Calculated properties

Compound & Space group & System & Method & Remark & Result \\
\hline
TaW & - & (010) film, slab thickness ca. 9 Å, Miller indices {110} in the underlying cubic lattice, Al substitution at the outermost Ta positions & PBE & - & work function φ 4.5 eV \\
(11-20) Al$_{2}$PSb surface & P3m1 & 8.2 Å thick film & PBE & doubtful: it includes the strain energy of another functional's geometry & surface energy per unit area 0.5 J/m² \\
Sn$_{2}$SiGeO$_{8}$ & Pmmm & - & PBE & - & reciprocal of the direction-averaged inverse hole effective mass 1.813 m0 \\
TiMo$_{3}$Te$_{8}$ & Pm & sheet, 1-layer-thick film & LDA & doubtful: it includes the strain energy of another functional's geometry & ΔH$_{f}$ -0.3 eV per atom \\